Calculated properties

Within DFT (r2SCAN), the 14 O atoms (those within 4 Å of the defect) at an O vacancy (charge 0; the missing O was bonded to 1 In, 1 Ga and 1 Zn; nearest metals Ga at 1.6 Å, Zn at 1.8 Å, In at 2.0 Å, Zn at 3.4 Å and Ga at 3.5 Å) in amorphous indium gallium zinc oxide with an atomic ratio of In:Ga:Zn = 1:2:1 (remark: not checked against measurements; a learned potential made the glass) is found to have an initial-state ⟨EB(defect) − EB(no defect)⟩ for the O 1s level of the same atoms of 0.01 eV. The 11 O atoms (those within 4 Å of the defect) at interstitial H (charge -1; as H on metal; nearest metals Ga at 1.6 Å, Zn at 2.0 Å, Zn at 2.4 Å, Ga at 3.1 Å and Zn at 3.1 Å) in amorphous InGaZnO4 (cooled at 3 K/ps) was studied in DFT (r2SCAN) (remark: not checked against measurements; a learned potential made the glass; usually not the lowest form at this charge; without the cell's charged background, about 0.2 eV higher per unit of positive charge), where its initial-state ⟨EB(defect) − EB(no defect)⟩ for the O 1s level of the same atoms equals -0.06 eV. The model's 5 O atoms bonded to two Ge and one Al in the amorphous Al2O3 in a stack of Al2O3/Ge(001) interface was studied in PBEsol on HSE06 geometries (remark: atoms' shifts narrowly missed their lab check; one small model of the interface), where its mean initial-state O 1s binding energy shift relative to the average in the amorphous Al2O3 interior equals 1.64 eV, its lowest initial-state shift ΔEB of the O 1s level relative to its mean in the interior of the amorphous Al2O3 equals 1.29 eV and its highest initial-state O 1s binding energy shift with respect to the average inside the a-Al2O3 equals 1.94 eV. The 12 O atoms (those within 4 Å of the defect) at interstitial H (charge -1; as H on metal; nearest metals Ga at 1.7 Å, In at 1.7 Å, Ga at 2.6 Å, In at 2.9 Å and In at 3.4 Å) in amorphous oxide of In and Ga in the atomic ratio 3:1 was studied in DFT (r2SCAN) (remark: not checked against measurements; a learned potential made the glass; usually not the lowest form at this charge; includes a lasting rearrangement of the glass; without the cell's charged background, about 0.2 eV higher per unit of positive charge), where its initial-state ⟨EB(defect) − EB(no defect)⟩ for the O 1s level of the same atoms equals -0.17 eV. The 11 O atoms (those within 4 Å of the defect) at an O vacancy (charge 0; the missing O was bonded to 1 In, 1 Ga and 1 Zn; nearest metals Ga at 1.5 Å, In at 1.7 Å, Zn at 2.3 Å, In at 3.2 Å and Zn at 3.4 Å) in amorphous In-Ga-Zn oxide (In:Ga:Zn = 4:2:3) was studied in DFT (r2SCAN) (remark: not checked against measurements; a learned potential made the glass), where its initial-state ⟨EB(defect) − EB(no defect)⟩ for the O 1s level of the same atoms equals 0.07 eV. Within DFT (r2SCAN), the 10 non-hydroxyl O atoms (those within 4 Å of the defect) at interstitial H (charge -1; as a hydroxyl; nearest metals In at 2.6 Å, In at 2.7 Å, In at 2.9 Å, In at 2.9 Å and Ga at 3.2 Å) in amorphous indium gallium zinc oxide with an atomic ratio of In:Ga:Zn = 3:2:1 (remark: not checked against measurements; a learned potential made the glass; it may ionize in a larger cell; metals trap two of the electrons, and in HSE06 such forms are almost never as stable as charge +1; without the cell's charged background, about 0.2 eV higher per unit of positive charge) is found to have an initial-state ⟨EB(defect) − EB(no defect)⟩ for the O 1s level of the same atoms of -0.07 eV. The 11 O atoms (those within 4 Å of the defect) at interstitial H (charge -1; as H on metal; nearest metals Ga at 1.5 Å, In at 2.3 Å, Zn at 2.5 Å, Zn at 2.5 Å and Zn at 3.1 Å) in amorphous In-Ga-Zn oxide (In:Ga:Zn = 1:1:4) was studied in DFT (r2SCAN) (remark: not checked against measurements; a learned potential made the glass; usually not the lowest form at this charge; includes a lasting rearrangement of the glass; without the cell's charged background, about 0.2 eV higher per unit of positive charge), where its initial-state ⟨EB(defect) − EB(no defect)⟩ for the O 1s level of the same atoms equals 0.10 eV. The 17 O atoms (those within 4 Å of the defect) at an O vacancy holding one H (charge -1; as H on metal; the missing O was bonded to 2 Ga and 1 Zn; nearest metals Ga at 1.4 Å, Zn at 1.5 Å, Ga at 2.1 Å, Zn at 3.1 Å and Ga at 3.3 Å) in amorphous oxide of Ga and Zn in the atomic ratio 2:1 was studied in DFT (r2SCAN) (remark: not checked against measurements; a learned potential made the glass; metals trap two of the electrons, and in HSE06 such forms are almost never as stable as charge +1; without the cell's charged background, about 0.2 eV higher per unit of positive charge), where its initial-state ⟨EB(defect) − EB(no defect)⟩ for the O 1s level of the same atoms equals -0.19 eV.